With DFT (PBEsol), we obtain for Ag2CaGe (Fm-3m) a lowest optical phonon at the zone centre (negative if imaginary) of 80.65 cm⁻¹.
Calculations on V2PtGe4 (R-3m) with r2SCAN meta-GGA yield a formation energy of -0.16 eV per atom.